Calculated properties

hydroxyl-covered monoclinic ZrO2(-111) with a bridging OH density of 4.5 × 10¹⁴ cm⁻², F atom (bonded to C, and to Zr of the surface) of intact adsorbed octafluorocyclobutane, areal coverage of 0.75 per square nanometer by r2SCAN+rVV10 → bonded F–C distance 1.35 Å, F–Zr bond length to the surface 2.64 Å, height h above the top non-H atom of the adsorbate-free slab 1.0 Å
Ru2Al3 (I4/mmm), Zr on Al's site, the lowest of the inequivalent sites by RPBE on r2SCAN geometries (remark: not checked against measurements) → Zr impurity formation energy, referenced to bulk Zr and bulk Al -0.11 eV
bare (110) surface of RuO2, ordered monolayer of the carboxylic acid C7H6O2 (R-COOH → RCOO* + H*, R = phenyl, H* on a surface anion), areal density 3.4 nm⁻², 2-molecule supercell by r2SCAN+rVV10 on rev-vdW-DF2 geometries (remark: not checked against measurements; r2SCAN+rVV10's magnetism here may be an artefact) → work function of the bare surface 5.62 eV
tantalum trialuminide (TaAl3) (I4/mmm), D0₂₂ structure, uniaxial strain (not stress) normal to (110), lateral lattice constrained by DFT (r2SCAN) → longitudinal elastic constant CL in the small-strain limit 336 GPa
cuprite (copper(I) oxide), Zn_{Cu}, μ_tot(q = +1) = 0 μB, μ_tot(q = 0) = 1 μB by hybrid DFT (HSE06) → total mass-weighted distortion ΔQ (+1/0) 6.25 amu^½ Å, largest atom displacement on changing charge state, +1/0 0.55 Å
missing N atom near the interface of a SiO2 film on GaN(1-100), depth 1.7 Å in GaN from interface 1, 4 Ga nearest neighbours by hybrid DFT (HSE06) (remark: one site in one model; the defect moves or rebonds away from this site; its rebonding leaves an atom further out short of a bond; this method missed its lab check) → isotropic 69Ga hyperfine parameter at the most spin-polarized atom in charge state +2 1108.1 MHz
β-Si3N4(0001) with surface densities of 6.0 nm⁻² for OH and 6.0 nm⁻² for NH, ordered monolayer of the silanetriol C12H25F3O3Si (O-H* + R-Si(OH)3 → O-Si(OH)2R* + H2O, R = 12,12,12-trifluorododecyl), areal density 2 nm⁻², 1-molecule supercell by rev-vdW-DF2 (remark: the silanes aren't cross-linked) → tail gauche bond count 0 per cell, average number of bonds anchoring the adsorbate to the surface 1 per molecule, Si_ads–O_surf bond distance 1.65 Å
germanium (Ge), nearest-neighbor F_{i}–F_{i} pair, at the measured lattice, charge 0, C2h symmetry, local vibrational mode: the 3rd highest of 4, shared by the defect's F and F by DFT (r2SCAN) (remark: the cell may be too small) → fraction of the mode's kinetic energy on one of the two F atoms of the defect 0.33, mode kinetic energy fraction on the second of the defect's two F atoms 0.32, squared amplitude of the normalized mass-weighted eigenvector on a nearby Ge atom (larger value of 2 such atoms) 0.07, modal KE fraction (nearby Ge, lower value of 2) 0.07, higher of the kinetic energy distribution (KED) fractions for the 2 germanium atoms 1.96 Å from the defect's fluorine 0.05, mode KE fraction on one Ge at 1.96 Å from defect F (lower of 2 values) 0.05
gaseous ZnEt2(OH2), name: aquadiethylzinc by CCSD(T)//ωB97X-D3(BJ) (remark: not checked against measurements) → ionization energy without geometry relaxation 8.31 eV, adiabatic ionization energy (AIE) 7.63 eV
a-MgSiO3, one N2 molecule, at one cell's bottleneck, in a ring of 3 Mg, 3 Si and 6 O atoms, centred 1.86 Å from the nearest atom of the undisturbed glass, closest contact N to O 2.41 Å, at the transition state by r2SCAN+rVV10 (remark: a learned potential made the glass; bonds of the glass change; one of the path's saddles is unconfirmed, so the barrier may be too low; a lower path may be missing) → highest harmonic normal-mode frequency of the gas species with the glass network fixed 2420 1/cm, 2nd highest harmonic normal-mode frequency of the gas species with the glass network fixed 380 1/cm, rigid-host harmonic frequency ω of guest mode 3 (in descending order of frequency) 310 1/cm, 4th largest harmonic wavenumber of the guest species with the host immobilized 240 1/cm, 5th largest harmonic wavenumber of the guest species with the host immobilized 210 1/cm
gallium aluminum antimonide (GaAlSb2) (P-4m2), Mg_{i}, ordered alloy by r2SCAN+rVV10 with HSE06 band edges (remark: a further charge may be stable; a lower state may be missing) → maximum stable charge state 2 e
C-type yttria, nearest-neighbor Zr_{Y}–Al_{Y} pair, most stable geometry for each charge state by DFT (r2SCAN) (remark: the supercell may bias an open shell's anisotropy; not checked against measurements) → lowest eigenvalue of the elastic dipole tensor in charge state +2, with the Fermi level at the VBM (positive for lattice expansion) -18.8 eV, intermediate principal value of the elastic dipole tensor (positive = expansive) for charge state +2, Fermi level at the VBM -17.4 eV, largest principal elastic dipole component, q = +2, Fermi level referenced to and set at the VBM (positive sign for lattice dilation) -14.6 eV